substitutional C at the S site in a freestanding 2H-MoS2 monolayer under a tensile biaxial strain of 2% / r2SCAN+rVV10 (remark: not checked against measurements) / formation energy when neutral (from graphite and α-S) 3.87 eV
free-standing 2H-WSe2 monolayer with O replacing one Se atom and a neighbouring Se atom missing from the same plane / DFT-HSE06 (remark: not checked against measurements) / formation energy of the neutral defect relative to gas-phase O2 and solid Se 1.54 eV
Si interstitial inside the layer of free-standing monolayer 2H-WS2 / r2SCAN+rVV10 (remark: the same atoms are lower as another defect; not checked against measurements) / formation energy when neutral (from diamond-structure Si) 5.13 eV